HSE06 on r²SCAN geometries gives an In atom (bonded to 6 O; 3.28 Å from the defect) at interstitial H (charge -1; as a hydroxyl; nearest metals In at 2.4 Å, Ga at 2.5 Å, In at 2.5 Å, In at 2.7 Å and Ga at 3.0 Å) in amorphous In-Ga oxide (In:Ga = 1:1) (remark: such values missed their lab check, which had only other elements; a learned potential made the glass; metals trap two of the electrons, and in HSE06 such forms are almost never as stable as charge +1; includes a lasting rearrangement of the glass) a nuclear quadrupole interaction constant C_Q(¹¹⁵In) of -334 MHz. r²SCAN+rVV10 predicts that the etch step (*O)2SiF2 + H2S(g) → (*O)SiF2(SH) + *OH (H2S breaking the Si-O back bond; once the site has reacted with 1 HF) on hydroxylated α-cristobalite SiO2(101) (4.9 OH/nm², single silanols) (1.63 nm² cell) (remark: this method missed its lab check on barriers; a higher saddle may lie on the way) has a reaction barrier measured from the adsorbed initial state of 1.75 eV, an E_TS (relative to separated reactants) of 1.26 eV and an E_a (reverse) of 0.85 eV. r²SCAN+rVV10 predicts that single Nb adatom on a free-standing pristine 1T-SnS2 monolayer (at its deepest site) has a perpendicular distance from the mid-plane of the sheet of 0.35 Å, a Bader charge of Nb of 1.86 e, a Hirshfeld spin moment of Nb of 0.50 Bohr magnetons, a total magnetization of 1 Bohr magnetons and a r_min(Nb–S) of 2.37 Å. optB88-vdW//rev-vdW-DF2 gives CH3CH2CH2* → CH3CHCH2* + H* on Ru/Si-terminated RuSi(110) with the CsCl structure (remark: the same calculation in rev-vdW-DF2 missed its lab check) an intrinsic activation energy of the surface step, from the adsorbed reactant of 0.82 eV. GGA-PBEsol gives Si_1 on Al(111) (remark: the same calculation in r2SCAN+rVV10 missed its lab check on barriers) a hopping barrier along the easiest diffusion direction of 0.030 eV. r²SCAN predicts that an O atom (bonded to 1 In and 2 Ga; 2.62 Å from the defect) at an O vacancy holding one H (charge -1; as H on metal; the missing O was bonded to 1 In, 1 Ga and 1 Zn; nearest metals Ga at 1.8 Å, Zn at 2.1 Å, In at 2.3 Å, Zn at 2.9 Å and Zn at 3.2 Å) in low-density a-InGaZnO4 (ρ = 5.24 g/cm³) (remark: such values missed their lab check; a learned potential made the glass; it may ionize in a larger cell; metals trap two of the electrons, and in HSE06 such forms are almost never as stable as charge +1) has an electric quadrupole coupling constant C_Q of the O-17 nucleus of 5.83 MHz and a quadrupole asymmetry parameter η of 0.43. LDA predicts that CaTiO3 perovskite (2 Ga_Ti + 1 O vacancy per 8 f.u.) (lowest arrangement found, stress-free, space group Pm, pseudocubic axes a ≤ b ≤ c, single domain at 0 K and fixed strain) (remark: the same calculation in r2SCAN+rVV10 missed its lab check; functionals disagree over twofold along one direction; the cell is polar, so this may be a frozen ferroelectric's response; r2SCAN+rVV10 overestimates undoped CaTiO3's permittivity) has a minimum principal static relative permittivity of 60.4, a middle eigenvalue of the static dielectric tensor of 63.1 and a maximum static dielectric eigenvalue ε_max of 118. LDA gives tetragonal (P42/nmc) ZrO2 with Sr on 3.12% of the cation sites and compensating vacancies on 1.56% of the O sites (clamped to the polar phase's (001) plane at -3% biaxial strain, in its own lowest orientation, one quasi-random Zr31SrO63 cell) (remark: the same calculation in r2SCAN+rVV10 missed its lab check) a total energy relative to the ferroelectric orthorhombic (Pca2_1) film of -28.7 meV per formula unit. ωB97X-D3(BJ) gives gaseous EtCpH⁺ (doublet, cation of: 1-ethylcyclopentadiene) a shortest C–H bond distance of 1.092 Å, a longest C–H bond length of 1.109 Å, a shortest C–C bond length of 1.395 Å and a maximum carbon-carbon bond distance of 1.525 Å. harmonic transition-state theory on RPBE//rev-vdW-DF2 gives the reaction Mo(N(CH3)2)* + H* → Mo* + HN(CH3)2* on Mo(321) (remark: the saddle is only one stage's, and another may be higher; the barrier may be too low, as DFT didn't follow the whole path; DFT didn't follow the whole path) a log10 of the forward rate coefficient in s⁻¹ per surface site at 200 °C, for unit coverages of the reactants of -4.9, a log10 of the forward rate coefficient in s⁻¹ per surface site at 300 °C, for unit coverages of the reactants of -1.7, a log10 of the forward rate coefficient in s⁻¹ per surface site at 400 °C, for unit coverages of the reactants of 0.5 and a log10 of the reverse rate coefficient in s⁻¹ per surface site at 300 °C, for unit coverages of the reacting species of 5.5. ωB97M-V//r²SCAN+rVV10 gives AlEt3 adsorbed on bare Si(100), with buckled dimers (p(2×2)) (coverage 0.85 per nm², reacted: split into AlC4H10 (on Si) and C2H5 (on Si), 1 Al-C bond opened) (remark: the same calculation in r2SCAN+rVV10 missed its lab check; counts from the monomer, though the vapour can be largely dimers; other products may be lower) a reactive chemisorption energy, gas-phase reference (negative = exothermic) of -3.30 eV. r²SCAN+rVV10//rev-vdW-DF2 predicts that the reaction SiHF3* → SiHF2* + F* on Si-terminated MnP-type RhSi(011) (axes b < a < c) (remark: not checked against measurements) has a ΔE_rxn (species adsorbed separately) of -1.22 eV. GGA-PBEsol gives a pair made of a substitutional silicon impurity and a substitutional tin impurity in Ge (at the measured lattice, charge 0, C3v symmetry, local vibrational mode: the 2nd highest of 2, mainly a stretch of Sn-Si) a harmonic frequency calculated in the 64-atom host supercell with one k-point of 355 1/cm. r²SCAN predicts that Hf0.5Zr0.5O2 in the tetragonal P42/nmc structure with Nb replacing 12.5% of the cations and N replacing 6.25% of the anions (stress-free, one quasi-random Hf14Zr14Nb4O60N4 cell) (remark: the same calculation in r2SCAN+rVV10 missed its lab check; the tetragonal cell is distorted, and is tetragonal only on average) has a mean static dielectric constant at fixed strain of 56.7, a lowest principal static κ at fixed strain of 19.0, an intermediate principal static dielectric constant (strain-clamped) of 68.3 and a largest principal static ε_r at constant strain of 82.8. G0W0 from r²SCAN + r²SCAN relaxation energies predicts that hydrogen incorporated on the phosphorus sublattice in zinc-blende AlP (remark: not converged with the cell's size; not checked against measurements) has a (2+/0) thermodynamic transition level above the valence band edge of 1.37 eV. GGA-PBEsol predicts that LaNiSi2 (space group Cmcm) (r2SCAN structure, axes c < a < b) has a ballistic conductance per unit area across the (111) plane of 0.546 ×10¹⁵ S/m².